Simulation summary

crystal, symmetry, case, theory, result
AlRhRuNb, No. 99, -, PET-OMat-S (machine-learned potential), Hill-averaged shear modulus G_H 72.30 GPa; Young's modulus (Voigt–Reuss–Hill average) 194.1 GPa; C11 276.2 GPa; C12 152.4 GPa; C13 180.8 GPa; C33 271.3 GPa
Zr3CoGe2, Pnma, "(100) surface, 5.3 Å film", HSEsol, work function φ 4.12 eV